DFT results

Calculations on a surface Mo atom (bonded to 10 Mo, and to S of the adsorbate; level with the adsorbate-free surface's top heavy atom; one of 4 alike) beside adsorbed atomic S on bare Mo(110) (coverage 0.89 per nm²) with r²SCAN on r²SCAN+rVV10 geometries yield a Bader charge of Mo (ground state) of 0.17 e, a Bader charge of Mo (with the core hole, counting its charge) of -0.28 e and a range of the initial-state Mo 3d5/2 shifts over the like atoms (highest less lowest) of 0.05 eV.
With r²SCAN on r²SCAN+rVV10 geometries, we obtain for a Mo atom (bonded to 4 N) of intact adsorbed Mo(NtBu)2(NMe2)2 on Al₂O₃ (amorphous, 7.2 surface OH per nm²) (coverage 0.45 per nm²) (remark: one small patch, and a learned potential made the glass; the surface is metastable, as it has a lower form; at best metastable, as a reacted form is lower; a bond of the surface opens) a Bader charge of Mo (ground state) of 2.18 e, a Bader charge of Mo (with the core hole, counting its charge) of 1.83 e and an adsorbate's gain of Bader electrons with the core hole (which overstates the charge transfer) of 0.10.
Calculations on a Mo atom (bonded to 2 O and 2 Cl, and to O of the surface) of intact adsorbed MoO2Cl2 on hydroxylated MgO(111), with 13.1 bridging OH per nm² (coverage 1.09 per nm²) with r²SCAN on r²SCAN+rVV10 geometries (remark: a bond of the surface opens; less sure, as electrons probably drifted into a level that the hole pulls down) yield a Bader charge of Mo (with the core hole, counting its charge) of 2.18 e and an adsorbate's gain of Bader electrons with the core hole (which overstates the charge transfer) of 0.55.
Calculations on Mo_i in amorphous MgAl₂O₄ (charge +2, mean over cells' lowest sites) with DFT (r2SCAN) (remark: a learned potential made the glass) yield a Bader charge of Mo of 1.37 e and a net spin moment of 4 μB.
With DFT (r2SCAN), we obtain for Mo_i in amorphous As₂Se₃ (charge +2, mean over cells' lowest sites) (remark: a learned potential made the glass; the guest binds to a flaw of the glass in some cells) a Bader charge of Mo of 1.14 e and a net spin moment of 0.0 μB.
Calculations on Mo on Si's site in TiSi (Pnma) with DFT (r2SCAN) yield a Bader charge of Mo of -0.85 e, a magnetic moment of Mo of 0 μB, a relaxation volume of 7.3 Å³, a shortest Mo-Ti distance of 2.49 Å and a shortest Mo-Si distance of 2.53 Å.